Simulation summary

| compound | case | theory | remark | result |
|---|---|---|---|---|
| H_i in a-SnO2 | simulation cell of 156 atoms, sample ID 2, Fermi level at the conduction band bottom, energies vs. ½H2 | HISS | a learned potential made the glass; not checked against measurements | formation energy at the most stable site (charge +1) -1.74 eV; formation energy at the most stable site (charge -1, counting only the hydride at -1) 0.20 eV |
| interstitial H in non-crystalline In-Sn oxide of metal ratio In:Sn = 9:1 | simulation cell of 153 atoms, sample ID 4, Fermi level at the conduction band bottom, energies vs. ½H2 | DD-PBE0 | a learned potential made the glass; not checked against measurements | formation energy at the most stable site (charge +1) -1.13 eV; formation energy at the most stable site (charge -1, counting only the hydride at -1) 1.04 eV |
| H at an interstitial site in amorphous In-Ga-Mg oxide (In:Ga:Mg = 1:1:1 at. ratio) | sample-averaged, Fermi level at the conduction band minimum (n-type limit), ½H2 reference | HISS | a learned potential made the glass; not checked against measurements | formation energy at the most stable site (charge +1) -0.50 eV; formation energy at the most stable site (charge -1, counting only the hydride at -1) 0.05 eV |
| H at an interstitial site in amorphous In-Al-Zn oxide (In:Al:Zn = 3:1:2 at. ratio) | simulation cell of 154 atoms, sample ID 1, Fermi level at the conduction band bottom, energies vs. ½H2 | DD-PBE0 | a learned potential made the glass; not checked against measurements; includes a lasting rearrangement of the glass | formation energy at the most stable site (charge -1, as a hydroxyl beside two trapped electrons) -0.40 eV |
| interstitial H in non-crystalline Ga-Zn oxide of metal ratio Ga:Zn = 1:5 | sample-averaged, Fermi level at the conduction band minimum (n-type limit), ½H2 reference | DD-PBE0 | a learned potential made the glass; not checked against measurements | formation energy at the most stable site (charge +1) -0.47 eV |
| interstitial H in non-crystalline Sn-Zn oxide of metal ratio Sn:Zn = 1:2 | simulation cell of 154 atoms, sample ID 1, Fermi level at the conduction band bottom, energies vs. ½H2 | HSE06 | a learned potential made the glass; not checked against measurements; includes a lasting rearrangement of the glass | formation energy at the most stable site (charge -1, as a hydroxyl beside two trapped electrons) -0.28 eV |
| interstitial H in non-crystalline In-Ga oxide of metal ratio In:Ga = 1:1 | simulation cell of 180 atoms, sample ID 2, Fermi level at the conduction band bottom, energies vs. ½H2 | HISS | a learned potential made the glass; not checked against measurements | formation energy at the most stable site (charge -1, counting only the hydride at -1) 0.63 eV |